First-principles data

| Compound | Symmetry | Case | Theory | Remark | Result |
|---|---|---|---|---|---|
| CoPTe | Pca21 | - | SevenNet-0 (machine-learned potential) | - | Hill-averaged shear modulus GH 40.03 GPa; Hill-averaged Young's modulus 105.9 GPa; Poisson's ratio (Hill) 0.322; polycrystalline longitudinal sound velocity 4.569 km/s; transverse elastic wave velocity in the polycrystal 2.339 km/s; Debye temperature from elastic constants 306.7 K |
| Ta3Ni4 | I4/mmm, no. 139 | - | r2SCAN+rVV10 | - | density of states within about 0.2 eV of the Fermi energy 0.461 states/eV per atom |
| BeAg2SnTe4 | I-42m, no. 121 | - | DFT-PBEsol | - | atomic volume 29.4 Å³/atom |
| CdHgGeSiP4 | I-4, no. 82 | - | r2SCAN+rVV10 | - | atomic volume 21.6 Å³/atom |
| BaAuGe | - | (11-20) surface slab, ca. 9 Å thick, in the ordered crystal's own setting, outermost Ba sites occupied by La | rVV10 | - | density of states within about 0.2 eV of the Fermi energy 0.817 states/eV per atom |
| SrAg2InGa | Imm2, no. 44 | (010) facet, film 4.5 angstroms in thickness | DFT-PBEsol | - | WF 3.61 eV |
| ordered Si0.5Ge0.5C | Pmn21, no. 31 | - | HSE12 | - | electron effective mass 0.35 mₑ |
| MgRhCuSn | F-43m, no. 216 | - | DFT (r2SCAN) | - | ΔEf -0.32 eV atom⁻¹ |
| RbKPb2I6 | R3 | - | vdW-DF-C09 | - | theoretical maximum bandgap in the neighbourhood of the Fermi energy 1.957 eV; theoretical HOMO-LUMO gap 1.957 eV |
| MnFeAu4Zn2 | P4/mmm, no. 123 | - | BEEF-vdW | doubtful | MCA energy (positive for easy-axis anisotropy) -0.042 meV atom⁻¹; magnetocrystalline anisotropy energy density (positive for an easy axis) -0.447 MJ/m³ |
| PdPtGe | I-4m2, no. 119 | (100) facet, film 7.9 angstroms in thickness | r2SCAN+SOC | - | density of states within about 0.2 eV of the Fermi energy 0.585 states/eV per atom |
| W5Mo7 | P2/m, no. 10 | neutral missing W atom (v_W) (site 3 of 4), in the tungsten-rich limit, using a cell of 24 atoms | r2SCAN+D3(BJ)-ATM | - | ΔEf 3.47 eV |